Calculated properties

Formula  System  Method  Remark  (+4/+3) charge transition level above the VBM of amorphous Al₂O₃ [eV]
O vacancy decorated with 2 H atoms near the amorphous Al₂O₃/amorphous SiO₂ interface  2.6 Å into the a-Al₂O₃ from interface 1  HISS  one site in one model; a metastable level in HSE06; the passivant doesn't stay bonded at the defect; an unsure charge correction; the same calculation in HSE06 missed its lab check  4.23